Compound; Symmetry; Case; Theory; Mean bond length at the Ti site for 5-fold coordination [Å]
ZrTiSi₂N₄O₂; No. 1; 2/2 superlattice; PBE; 2.145